{"formula": "ThMnP", "sg": "Pnma", "xc": "DFT-r2SCAN", "calculated energy band gap [eV]": 0.00}
{"formula": "tsumoite (bismuth monotelluride)", "xc": "DFT-r2SCAN", "calculated energy band gap [eV]": 0.00}
{"formula": "CsCl-type thallium bromide", "xc": "DD-RSH-CAM with spin-orbit coupling", "calculated energy band gap [eV]": 2.23, "experiment": "band gap = 2.66 eV (indirect)"}
{"formula": "BaLa2CoS5", "sg": "I4/mcm", "xc": "DFT-r2SCAN", "calculated energy band gap [eV]": 1.20}
{"formula": "rubidium tetrafluoroferrate(III) (RbFeF4)", "sg": "P4/mbm", "xc": "DFT-r2SCAN", "calculated energy band gap [eV]": 2.43}
{"formula": "CsReO2F4", "sg": "Cm", "xc": "DFT-HSE06", "calculated energy band gap [eV]": 4.86}
{"formula": "Li2LuYF8", "sg": "I-4", "xc": "DFT-HSE06", "calculated energy band gap [eV]": 10.13}
{"formula": "CsGaCl4", "sg": "I41/a", "xc": "DFT-HSE06", "calculated energy band gap [eV]": 6.02}
{"formula": "CsHgAsS4", "sg": "I-4", "xc": "DFT-HSE06", "calculated energy band gap [eV]": 2.93}
{"formula": "Na3Al2F9", "sg": "R-3m", "xc": "DFT-r2SCAN", "calculated energy band gap [eV]": 7.52}
{"formula": "Fr2PbF4", "sg": "Fd-3m", "xc": "DFT-HSE06", "calculated energy band gap [eV]": 5.45}
{"formula": "KIBr2", "sg": "Pnma", "xc": "DFT-HSE06", "calculated energy band gap [eV]": 2.95}